DFT results

HSE06+D3(BJ) gives a two-dimensional crystal of Bi₃S₄ [No. 166] (1 layer) (remark: doubtful: it includes the strain energy of another functional's geometry) an enthalpy of formation of -0.30 eV atom⁻¹.
PBEsol predicts that HfZrSi₂ [No. 123] has an enthalpy of formation of -0.67 eV atom⁻¹.
PET-OMat-S (machine-learned potential) predicts that Au₂Cu₃InSn₆ [No. 148] has an enthalpy of formation of -0.06 eV atom⁻¹.
r2SCAN+SOC predicts that Ti₄InBiN₂ [No. 187] (remark: doubtful: it includes the strain energy of another functional's geometry) has an enthalpy of formation of -1.05 eV atom⁻¹.
MACE-MPA-0 (machine-learned potential) gives Zr4Au4Al3Ga [P-43m] an enthalpy of formation of -0.48 eV atom⁻¹.
rVV10 gives HfTiSnS₆ [No. 8] an enthalpy of formation of -1.17 eV atom⁻¹.
HSE06 gives BaSrBiF₂ [No. 107] (remark: doubtful: it includes the strain energy of another functional's geometry) an enthalpy of formation of -2.80 eV atom⁻¹.
PBEsol gives Ba₄Cu₄Co₂O₄SeS₃ [No. 38] an enthalpy of formation of -1.36 eV atom⁻¹.